According to r2SCAN+rVV10, a freestanding (110)-oriented tetragonal Hf$_{0.5}$Zr$_{0.5}$O$_{2}$ (P42/nmc) thin film with a thickness of 6 cation layers (hkl for a 3.6 × 3.6 × 5.2 Å cell, Hf/Zr planes alternating, 1 × (O → NH) per face per 26 Å²) (remark: not checked against measurements; it may have no barrier to the lower form; sensitive to the arrangement of H; only metastable; the k-mesh can miss a band edge) has an ionisation energy I (mean of top and bottom faces) of 5.79 eV, an electron affinity referenced to the mean vacuum level of the two surfaces of 2.67 eV and a calculated electronic band gap (counting any surface states) of 3.11 eV.

At the one-shot HSE06 on r2SCAN+rVV10 orbitals and geometries level, a free-standing (010) slab of polar orthorhombic (Pca21) HfO$_{2}$ with 8 cation layers (polar along c, each face carrying 2 × 2 F in place of 2 O per 26 Å²) (remark: not checked against measurements; the k-mesh can miss a band edge) shows an ionisation energy I (mean of top and bottom faces) of 8.36 eV, an electron affinity referenced to the mean vacuum level of the two surfaces of 2.33 eV and a calculated electronic band gap (counting any surface states) of 6.02 eV.

According to HSE06 on r2SCAN+rVV10 geometries, a free-standing (101) slab of polar orthorhombic (Pca21) ZrO$_{2}$ with 8 cation layers (P along c, 1 F⁻ adsorbed on the P+ surface and 1 F substituting for O on the P− surface per 37 Å²) (remark: this method missed its lab check; the k-mesh can miss a band edge) has an E$_{vac}$ − E$_{VBM}$(bulk) at the positive polar surface of 7.61 eV and a bulk-based ionization potential (IP) of the negative polar face of 8.28 eV.